Calculated properties

According to DFT-PBEsol, Al4NPBi2 (Pm, monoclinic) has a formation energy from the elements of -0.20 eV/atom. At the PBEsol+D3 level, ordered ZnGa0.5Al0.5 (C2/m, monoclinic) (remark: doubtful: it includes the strain energy of another functional's geometry) shows a formation energy from the elements of 0.00 eV/atom. At the RPA@PBEsol level, the Au-Ag-Ga compound Au2AgGa2 (P-3m1, trigonal) (remark: doubtful: it includes the strain energy of another functional's geometry) shows a formation energy from the elements of -0.11 eV/atom. According to DFT-PBEsol, Y2SH4 (R-3m, rhombohedral) has a formation energy from the elements of -1.12 eV/atom. At the hybrid DFT (HSE06) level, the Mo-Au-Ag compound MoAu2Ag (P4/mmm, tetragonal) (remark: doubtful: it includes the strain energy of another functional's geometry) shows a formation energy from the elements of 0.20 eV/atom. At the hybrid DFT (HSE06) level, the Ru-Rh-Al compound Ru2Rh3Al5 (P4/mmm, tetragonal) (remark: doubtful: it includes the strain energy of another functional's geometry) shows a formation energy from the elements of -1.20 eV/atom. According to DFT (r2SCAN), Sc3Cu3SiGe2 (P-62m, hexagonal) has a formation energy from the elements of -0.72 eV/atom. According to MS-PBEl, the Y-Cu-In compound Y2CuIn (Fm-3m, cubic) has a formation energy from the elements of -0.40 eV/atom.